Simulation summary

According to r2SCAN meta-GGA, FK₃O₄Se (I4/mcm) has a bulk over shear modulus of 1.68, a longitudinal sound speed of 4.35 km/s, a transverse sound speed of 2.51 km/s, a mean sound speed of 2.78 km/s, a Debye temperature of 323 K and a minimum lattice thermal conductivity of 0.79 W/(m K).